First-principles data

compound & symmetry & system & method & result \\
\hline
trigonal Rb3V5O14 & P31m, no. 157 & - & DFT-r2SCAN & modulus of rigidity (G) 22 GPa; Young's modulus (Y) 56 GPa \\
tetragonal ScZr2Si2 & P4/mbm, no. 127 & (001) surface plane & r2SCAN+rVV10 & surface energy σ 2.29 J m-2 \\
orthorhombic ErAsTe & Pnma, no. 62 & (101) surface plane & RPBE & RPBE adsorption energy of OH -1.33 eV \\
DyPtIn & Pnma & - & DFT-r2SCAN & ΔEf -1.12 eV atom⁻¹ \\
Cd5In2Te8 & I-4m2 & neutral Te vacancy & r2SCAN+rVV10 & change in total supercell magnetisation on introducing a vacancy 0.00 μB \\
monoclinic Nb2PtSe7 & C2/m, no. 12 & - & r2SCAN+D4 & crystal density 6.90 g/cm3; ΔE vs. competing phases 19 meV/atom; Fermi-level density of states 0.12 per eV per atom \\
AlGeTe & R-3m & - & DFT-r2SCAN & ΔEf -0.35 eV atom⁻¹ \\
cubic ScTaRu2 & Fm-3m, no. 225 & (331) surface plane & DFT-r2SCAN & workfunction 3.92 eV \\
Sc2FeIr5B2 & P4/mbm & - & DFT-r2SCAN & crystal density 14.11 g/cm3; ΔE vs. competing phases -40 meV/atom; cohesion energy 6.89 eV atom⁻¹; Fermi-level density of states 0.24 per eV per atom \\
Cu6ZnSi & P-6m2 & - & DFT-r2SCAN & total magnetic moment per atom 0.00 μB per atom \\
orthorhombic Ti2TcSi6 & C222, no. 21 & (131) surface plane & DFT-r2SCAN & surface energy σ 1.72 J m-2 \\
orthorhombic strontium magnesium fluoride & Cmc2_1, no. 36 & - & r2SCAN+rVV10 & bulk modulus B 76 GPa \\